Computed values

compound & symmetry & system & theory & remark & electronic density of states near the Fermi level (within about 0.2 eV) [states/eV per atom] \\
\hline
Mg4IrRhGe2 & P-6m2 & (11-20) surface, 6.4 Å film & r2SCAN & doubtful & 0.474 \\
CaRuCuSi2 & - & (100) thin film, ~8 Å thick, outermost Ca replaced by Mg & MGGAC & - & 0.592 \\